Within RPBE on r2SCAN+rVV10 geometries, Li adatom on free-standing 1H-MoTe₂ monolayer with a Mo monovacancy (remark: not checked against measurements; assumes that the spin changes freely; leaving the opening costs more) is found to have a barrier to pass through the sheet from its deepest site of 1.16 eV.
single Pt atom on a pristine 2D GaS sheet, one monolayer thick and freestanding was studied in rev-vdW-DF2 on r2SCAN+rVV10 geometries (remark: not checked against measurements), where its barrier to pass through the sheet from its deepest site equals 2.41 eV.